PbMoSe4 (I41/a, No. 88) by HSE06 hybrid DFT -> calculated energy gap 0.69 eV
Rb2AlH5 (P4/mmm, No. 123) by evGW0@r²SCAN -> calculated energy gap 4.92 eV